Simulation summary

| Crystal | Space group | Functional | Remark | E_mix (ref. ScTi3Co8 and ScTi3Ni8, both R3m) [meV/atom] |
|---|---|---|---|---|
| ScTi3Co2Ni6 | Cm | HSE06 | doubtful: it includes the strain energy of another functional's geometry | -8.448 |